the pre-reactive complex for the protonolysis reaction WCl2F3 + HF → WClF4 + HCl in the gas phase (doublet) was studied in PW6B95-D3(BJ)//ωB97X-D3(BJ) (remark: not checked against measurements; strong spin-orbit coupling is left out), where its enthalpy minus the summed enthalpies of the isolated reactants, all at 298 K equals -42.2 kJ mol⁻¹.